Crystal & Space group & System & Method & Remark & Electron effective mass m* [m₀] \\
\hline
monoclinic AgLi$_5$O$_4$ & C2/m, monoclinic & - & PBEsol & - & 0.96 \\
trigonal MgMn$_2$O$_8$ & P-3m1, trigonal & ultrathin sheet, number of layers: 1 & LDA+U & doubtful & 4.73 \\